Calculated properties

rev-vdW-DF2 gives a SiHI₂ surface species on the mixed Co–Si termination of CoSi(100) with cyclopentadienyl (Cp) preadsorbed at an areal density of 1.9 nm⁻² (slab area 1.56 × 10⁻¹⁴ cm² per cell) (remark: this method missed its lab check on clean surfaces; the clean surface's cell may differ in width) an E_ads − E_ads(clean surface), positive if weaker of 0.23 eV.

RPBE on r²SCAN geometries predicts that vanadium diffusing interstitially in MoN (Pnma) (cell edges ordered b < c < a) (remark: not checked against measurements; the perfect host can distort, which makes this less sure) has a migration energy along [010] of 2.72 eV, a barrier to migration parallel to the (001) plane of 2.93 eV, an activation energy for migration in three dimensions of 2.98 eV and a dissolution energy of V at the rate-limiting saddle point (reference: bulk vanadium) of 7.32 eV.

r²SCAN+rVV10 predicts that AlN, layered hexagonal, buckling suppressed by constraint, cation-site dopants Li (8.33%) and Ti (16.7%) (stress-free, Al₃₆Ti₈Li₄N₄₈ SQS supercell, one configuration) has an ECN of Al of 4.7, an average bond distance of Al to its bonded neighbors of 1.949 Å, an ECN of Ti of 4.7, an average bond distance of Ti to its bonded neighbors of 1.975 Å, an ECN of Li of 4.8 and an average bond distance of Li to its bonded neighbors of 2.064 Å.

r²SCAN+rVV10//rev-vdW-DF2 gives the dissociation of adsorbed cyclo[CH(O)CHCHCHCHCH] into adsorbed C₆H₆ and O on the W(110) surface (remark: the same calculation in rev-vdW-DF2 missed its lab check) an intrinsic activation energy of the surface step, from the adsorbed reactant of 0.26 eV.

transition-state theory on RPBE with PBEsol's prefactor predicts that Mn/Pd(111) (single adatom, B step, triangular microfacet) (remark: the same calculation in r2SCAN+rVV10 missed its lab check on barriers; the slab's magnetism may be an artefact) has a hopping rate per path for step descent at 25 °C of 400 s⁻¹, a hopping rate per path for step descent at 100 °C of 38000 s⁻¹, a hopping rate per path for step descent at 250 °C of 6.6e+06 s⁻¹ and a hopping rate per path for step descent at 400 °C of 1.2e+08 s⁻¹.

G0W0@ωB97X-D3(BJ)//ωB97X-D3(BJ) gives gaseous AlCl2(OSiMe3) (name: dichloro(trimethylsiloxo)aluminium) (remark: not checked against measurements) a BE of occupied level 14 (levels counted from the highest, degeneracies grouped) of 22.3 eV, a BE of occupied level 15 (levels counted from the highest, degeneracies grouped) of 23.1 eV, a BE of occupied level 16 (levels counted from the highest, degeneracies grouped) of 25.2 eV and a BE of occupied level 17 (levels counted from the highest, degeneracies grouped) of 30.1 eV.

r2SCAN predicts that the tungsten-hydrogen pair (W_Hf–Hᵢ) in ordered Hf₀.₅Zr₀.₅O₂ (Pc) (polar orthorhombic phase, Hf and Zr in alternate (001) planes, charge -1, C1 symmetry, local vibrational mode: the highest of 3, mainly a stretch of W-H) has a harmonic frequency shift on replacing the defect's hydrogen with deuterium of -553.2 cm^-1 and a harmonic isotopic frequency ratio ω_H/ωD (D substituted for the H atom of the defect) of 1.408.

RPBE on r²SCAN geometries gives In migration by the vacancy mechanism in W2C (P-31m) (on W's site, paired with a vacancy of W, rich limits set by the pure elements or spontaneous vacancies, ignoring other compounds) (remark: the same calculation in r2SCAN missed its lab check; diffusion in real samples may be far faster) an activation energy of diffusion with equilibrium vacancies, W-rich of 4.08 eV and an activation energy of diffusion with equilibrium vacancies, C-rich of 4.02 eV.

r2SCAN predicts that indium at the coincidence interface joining Ru(0001) to β-Si₃N₄(0001) (1 solute per 1.58 nm², 25:3 surface unit cell match, twist angle 30°, Si₃N₄ strain 2.6% and 2.6%) (remark: not checked against measurements; an idealized interface, with no sites tried inside the Si3N4; may not be fully relaxed; the fracture surfaces are metastable; includes a transfer of charge that parted faces wouldn't have) has a surface segregation energy, substitutional solute in bulk Ru to the Si₃N₄ fracture surface, negative if bound of -1.48 eV.

RPBE predicts that an F interstitial located at the Sigma 11 (113)[11̄0] symmetric tilt boundary in fluorite CoSi₂ (1 solute atom per 0.94 nm²) (remark: not checked against measurements; it's nearly two separate defects in one place) has a segregation energy from its most stable form, which pushes one Co off its site into an interstice, in bulk CoSi2 (negative if bound) (most stable site) of -1.55 eV.

RPBE predicts that the Si atom adsorbed on the Si-terminated (001) surface of MoSi₂ (space group C11b) (most stable termination, unreconstructed) (remark: not checked against measurements; this ideal face wouldn't be stable in equilibrium; may not be converged with the cell's size) has a 300 °C effective formation energy referred to the bulk crystal at stoichiometry of -0.51 eV.

r2SCAN predicts that densified a-SiO₂ with one extra La atom (q = +1, mean over supercells) (remark: the glass is a bond-switching model) has a Q_Bader(La) at the saddle point of the migration path of 1.82 e, a total magnetic moment at the transition state of migration of 0.0 μ_B, a d_min(La–X), X = any atom, migration saddle point of 2.21 Å and a strain energy of the amorphous host at the migration saddle point of 5.47 eV.

LC-ωPBE-D3(BJ)/SMD//B3LYP-D4 predicts that the aqueous cleavage of the Sc-N bond of Sc(OH)F(H2O)-NHSc(OH)2(H2O) (a cluster model of ScN) by HF with H3O⁺ (3 further explicit waters, etchant at 1 mol/L, its parts already together, a path on which the metal first binds the new group) (remark: this method missed its lab check; the metal has fewer neighbors than in many solids, so may react far more easily than its film; the metal may hold too few waters; ωB97M-V's barriers on metals are below measured ones; forms with a further bridge, which can be much lower, were left out) has a ΔG‡ at 25 °C (maximum rise in G from the reactants or any prior minimum) of 53.2 kJ mol⁻¹ and a log10 k (Eyring, per bond, k in s⁻¹, 25 °C, 1 M preassociated etchant) of 3.5.

PBEsol predicts that interstitial B at the coincidence interface of Si-terminated CoSi2(111) with N-terminated wurtzite AlN(000-1) (1 solute per 1.10 nm², 9:13 surface unit cell match, twist angle 13.9°, AlN strain 0.7% and 0.7%) (remark: the same calculation in r2SCAN missed its lab check; an idealized interface, with no sites tried inside the AlN; it's nearly two separate defects in one place; may depend strongly on the coverage; on the faces it's nearly two separate defects; the conductor would break within itself first; includes a transfer of charge that parted faces wouldn't have) has a solute-induced change in the work of separation per solute atom in the Rice-Wang model, solute on the AlN side after fracture (negative = embrittling) of -4.24 eV.

r²SCAN+rVV10 predicts that non-polar orthorhombic (Pbcn) HfO2 with La on 12.5% of the cation sites and compensating vacancies on 3.12% of the O sites (clamped to the polar phase's (001) plane at -2% biaxial strain, in its own lowest orientation, one quasi-random Hf28La4O62 cell) has a V per cation of 35.73 Å^3 and a mean in-plane stress (tensile positive) of -3.5 GPa.

rev-vdW-DF2 gives the rhodium (100) surface with adsorbed CH₃ (slab area 1.16 × 10⁻¹⁴ cm² per cell) (remark: a forced packing, past saturation) an average adsorption energy per adsorbate at a coverage of 11.2 nm⁻² (negative if bound) of -1.64 eV.

r2SCAN gives near-interface V_N, Si₃N₄ on the polar faces of GaN (depth 3.7 Å in a-Si₃N₄ from interface 2 with the N face (0001̄) of GaN, site with 3 Si neighbours) (remark: one site in one model; the glass itself may hold the carrier; includes a wider rearrangement of the stack; not converged with the cell's size; the same calculation in HSE06 missed its lab check) a +2/+1 CTL relative to the GaN VBM of 0.49 eV.

HISS predicts that osmium replacing indium (Os_In) in bixbyite In₂O₃ (6-fold O-coordinated In site, mean distance 2.19 Å, total magnetic moment 2 μB for q = +3 and 3 μB for q = +2, metastable configuration for q = +2) (remark: from an extrapolated curve; such barriers missed their lab check, and real ones can be far lower) has an electron capture barrier Eb (classical, CCD, initial charge state q = +3) of 0.21 eV.

LDA predicts that an α-In₂Se₃-type single layer of AlGaSeTe₂ whose five atomic planes run Te, Al, Se, Ga, Te from the bottom up (polar starting point (bottom metal in tetrahedra, top metal in octahedra), relaxed) (remark: not checked against measurements; the polar form is unstable; another form is lower than the polar one) has an in-plane lattice parameter a of 3.983 Å, a geometric thickness (between the outermost planes of atomic centers) of 6.50 Å, a signed height of the middle anion over the average metal z of 0.389 Å, a vertical electric polarisation P_2D (upwards taken as positive) of -8.18 pC/m and an electrostatic potential jump across the slab, top minus bottom vacuum of -0.924 V.

PBEsol + non-self-consistent spin-orbit coupling on rescaled r²SCAN geometries gives a free-standing 1.12 nm thick (101) film of Mo2N (I41/amd) (18 atomic layers, both faces Mo-terminated and cut 0.94 Å above the next Mo/N layer, 300 K, current along [1-1-1]) (remark: not checked against measurements) a Sharvin conductance per unit width of 5.89 G₀/nm, a specific ballistic conductance Gb/A of 0.408 ×10¹⁵ S/m², a specific ballistic conductance (G/A) divided by its bulk value of 0.449 and a CRTA conductivity divided by the bulk value at identical τ of 0.210.

LAK on r²SCAN geometries predicts that an O atom (neighbours Ga at 1.94 Å (which has 3 O), Zn at 2.03 Å (4 O), In at 2.19 Å (5 O), In at 2.25 Å (6 O); 3.37 Å from the defect) at an O vacancy holding one H (charge -1; as H on metal; the missing O was bonded to 1 In, 1 Ga and 2 Zn; nearest metals Zn at 1.6 Å, Ga at 1.7 Å, Zn at 2.0 Å, In at 2.6 Å and Zn at 3.2 Å) in amorphous 4:2:3 indium-gallium-zinc oxide (remark: such values missed their lab check; a learned potential made the glass; it may ionize in a larger cell; metals trap two of the electrons, and in HSE06 such forms are almost never as stable as charge +1; the sign means little, as η is near 1) has a ¹⁷O QCC (C_Q) of 1.81 MHz and a quadrupolar asymmetry parameter ηQ of 0.88.

LAK on r²SCAN geometries gives an O atom (bonded to 1 Ga and 3 Zn; 3.10 Å from the defect) at an O vacancy (charge 0; the missing O was bonded to 2 Ga and 1 Zn; nearest metals Ga at 1.5 Å, Ga at 1.6 Å, Zn at 2.3 Å, Zn at 3.3 Å and Ga at 3.6 Å) in amorphous Ga-Zn oxide (Ga:Zn = 1:1) (remark: such values missed their lab check; a learned potential made the glass) a ¹⁷O QCC (C_Q) of -2.05 MHz.

r²SCAN molecular dynamics predicts that the recoil ejection of AlF2 from the surface of reconstructed OH-terminated amorphous Al₂O₃ surface with 7.2 HF/nm² added (outward-normal kick to AlF₂ (1× Al-O, 2× Al-F surface bonds, Al at −1.99 Å relative to the highest atom), 1.11 nm² cell area, 0 K, one trajectory, 11.28 eV recoil, fragment comprising the kicked atoms and ligands that remained bound to them, less any that dissociated) (remark: may be off, as the trajectory didn't conserve energy well; a learned potential made the glass) has a rise of the leaving fragment at t = 104.8 fs of 3.52 Å, a rise of the leaving fragment at t = 125.8 fs of 4.01 Å, a rise of the leaving fragment at t = 149.8 fs of 4.53 Å and a rise of the leaving fragment at t = 173.54 fs of 5.01 Å.

r²SCAN+rVV10 gives Pr-doped polar orthorhombic HfO₂ (Pca2₁) with Pr on 18.8% of cation sites and charge-compensating vacancies on 4.69% of O sites (stress-free, Hf₂₆Pr₆O₆₁ SQS supercell, one configuration) (remark: not checked against measurements; the polar phase is strongly distorted) an isotropic aggregate bulk modulus, (KV + KR)/2 of 205 GPa and an arithmetic mean of the Voigt and Reuss shear moduli of 91 GPa.